Task: estimate the TASK result for V_O near the a-Al₂O₃/bixbyite-In₂O₃(001) interface (bixbyite In₂O₃, d = 7.2 Å from interface 2, 4 In neighbours) (remark: one site in one model; the same calculation in HSE06 missed its lab check).
Answer: +2/+1 transition level above the VBM of bixbyite In₂O₃ 2.44 eV and +1/0 transition level above the VBM of bixbyite In₂O₃ 2.38 eV